Computed values

At the GGA-PBEsol level, the (100) facet of MoSc2Si2 (P4/mbm) (slab thickness = 6.7 Å) shows a surface energy σ of 2.4 J/m2.
According to r²SCAN+SOC, the (100) facet of Al2AuBaGe (I4mm) (slab thickness = 13.3 Å) has a surface energy σ of 0.9 J/m2.
According to HSE, the (100) surface of V7Mo2 (C2/m) (9.0 Å film) (remark: doubtful: it includes the strain energy of another functional's geometry) has a surface energy σ of 3.0 J/m2.
According to GGA-PBEsol, the (010) facet of FeSb2 (Pnnm) (slab thickness = 12.9 Å) (remark: doubtful) has a surface energy σ of 1.2 J/m2.
According to PET-OMat-S (machine-learned potential), the (010) facet of PbIn2HgCl4 (C2/m) (slab thickness = 8.7 Å) has a surface energy σ of 0.1 J/m2.
At the HSE level, the (100) surface of MgZn2Te3 (I-4m2) (6.5 Å film) shows a surface energy σ of 0.3 J/m2.
According to GGA-PBEsol, the (110) surface of La3GaO (P4/mmm) (10.7 Å film) has a surface energy σ of 0.8 J/m2.
According to PET-OMAD-S (machine-learned potential), the (10-10) facet of Zn5MgSe4Te2 (P31m) (slab thickness = 18.5 Å) has a surface energy σ of 0.3 J/m2.
According to revTPSS, the (001) facet of theta-Al2O3 (C2/m) (slab thickness = 10.9 Å) (remark: doubtful: it includes the strain energy of another functional's geometry) has a surface energy σ of 1.7 J/m2. Measurements on Al2O3 (phase not stated) find a mean surface energy of 0.905 J/m² (polycrystal).
According to SCAN+rVV10, the (100) facet of AlGaBa (P4/nmm) (slab thickness = 11.1 Å) (remark: doubtful: it includes the strain energy of another functional's geometry) has a surface energy σ of 0.8 J/m2.
According to PET-OMAD-S (machine-learned potential), the (100) facet of BiBaLi (P4/nmm) (slab thickness = 14.9 Å) has a surface energy σ of 0.6 J/m2.
According to LDA, the (010) surface of MgY2Te4 (C2/m) (4.3 Å film) (remark: doubtful: it includes the strain energy of another functional's geometry) has a surface energy σ of 0.5 J/m2.
At the r²SCAN level, the (11-20) facet of Cu2AgCo3 (P3m1) (slab thickness = 3.8 Å) shows a surface energy σ of 1.8 J/m2.
According to GGA-PBEsol, the (110) facet of TlCs4Cl5 (I4) (slab thickness = 22.7 Å) has a surface energy σ of 0.2 J/m2.
At the PET-OMat-S (machine-learned potential) level, the (010) facet of AlCu2Co (C2/m) (slab thickness = 6.7 Å) shows a surface energy σ of 1.9 J/m2.
According to r²SCAN+rVV10, the (110) surface of NaLi2Sb (Fm-3m) (16.7 Å film) (remark: doubtful: it includes the strain energy of another functional's geometry) has a surface energy σ of 0.6 J/m2.
According to HSE, the (001) facet of Ga2Ni4La2Ca (C2/m) (slab thickness = 8.0 Å) (remark: doubtful: it includes the strain energy of another functional's geometry) has a surface energy σ of 1.0 J/m2.
According to HSE, the (100) facet of ordered Hg0.4Zn0.6S0.8Se0.2 (I-4m2) (slab thickness = 3.9 Å) has a surface energy σ of 0.2 J/m2.
At the r²SCAN level, the (110) facet of PdMoHf4 (P4/mmm) (slab thickness = 4.7 Å) shows a surface energy σ of 1.9 J/m2.
At the GGA-PBEsol level, the (0001) facet of Mo5Ti2 (R-3m) (slab thickness = 6.4 Å) shows a surface energy σ of 3.6 J/m2.
At the HSE level, the (010) facet of Cu2Mg2Ca (C2/m) (slab thickness = 8.1 Å) (remark: doubtful: it includes the strain energy of another functional's geometry) shows a surface energy σ of 0.8 J/m2.
At the r²SCAN+rVV10 level, the (110) facet of CuNi2W (P4/mmm) (slab thickness = 5.6 Å) (remark: doubtful: it includes the strain energy of another functional's geometry) shows a surface energy σ of 3.0 J/m2.
At the HSE level, the (10-10) facet of Sn3Ru2Ti3 (P-62m) (slab thickness = 18.8 Å) (remark: doubtful: it includes the strain energy of another functional's geometry) shows a surface energy σ of 1.8 J/m2.
According to mBEEF, the (11-20) surface of CaZnSbH (R3m) (4.3 Å film) (remark: doubtful: it includes the strain energy of another functional's geometry) has a surface energy σ of 0.4 J/m2.
At the r²SCAN level, the (110) facet of CuPdTiHf (P4mm) (slab thickness = 6.8 Å) shows a surface energy σ of 1.8 J/m2.
At the r²SCAN+SOC level, the (11-20) facet of WV4 (R-3m) (slab thickness = 8.5 Å) shows a surface energy σ of 2.8 J/m2.
At the GGA-PBEsol level, the (010) facet of Co4IrRu (Amm2) (slab thickness = 6.5 Å) shows a surface energy σ of 3.1 J/m2.
According to r²SCAN+rVV10, the (110) facet of CuMg3Sr (P21/m) (slab thickness = 8.1 Å) has a surface energy σ of 0.8 J/m2.
According to HSEsol, the (11-20) surface of TiWN2 (P3m1) (4.6 Å film) (remark: doubtful: it includes the strain energy of another functional's geometry) has a surface energy σ of 1.5 J/m2.
At the OFR2 level, the (100) surface of Hf2Ga5 (P4/mbm) (14.0 Å film) (remark: doubtful: it includes the strain energy of another functional's geometry) shows a surface energy σ of 1.6 J/m2.
According to HSE, the (010) surface of Ca2AuGa (Amm2) (8.2 Å film) (remark: doubtful: it includes the strain energy of another functional's geometry) has a surface energy σ of 0.7 J/m2.
At the GAM level, the (100) surface of Na2PtS2 (Immm) (10.6 Å film) shows a surface energy σ of 0.9 J/m2.